Computed values

According to TASK on r2SCAN+rVV10 geometries, 2H-WS<sub>2</sub> (P63/mmc) with a substitutional Te_S density of 3.7×10²⁰ cm⁻³ (1% of the S sublattice) (bulk layered crystal, periodic array of neutral dopants, at the undoped r2SCAN+rVV10 lattice, no spin-orbit coupling) (remark: not checked against measurements) has an undoped-host energy of the conduction valley 0.25 of the way from K toward H, measured from the CBM of 0.022 eV and a doped-minus-undoped energy of the conduction valley at 0.25 of the way from K to H relative to the conduction band edge of 0.028 eV. According to TASK on r2SCAN+rVV10 geometries, Sb-substituted 2H-MoSe<sub>2</sub> (P63/mmc, 6.25% of the Se sublattice, 2.0×10²¹ dopants/cm³) (bulk layered crystal, periodic array of neutral dopants, at the undoped r2SCAN+rVV10 lattice, no spin-orbit coupling) (remark: not checked against measurements) has an undoped-host energy of the conduction valley 0.25 of the way from K toward H, measured from the CBM of 0.032 eV, a doped-minus-undoped energy of the conduction valley at 0.25 of the way from K to H relative to the conduction band edge of 0.083 eV and an energy depth of the K valence valley under the valence band edge, undoped host of 0.330 eV.